Computed values

Crystal & Space group & Method & Electronic density of states near the Fermi level (within about 0.2 eV) [states/eV per atom] \\
\hline
MoPd$_4$ & I4/m, no. 87 & LAK & 0.785 \\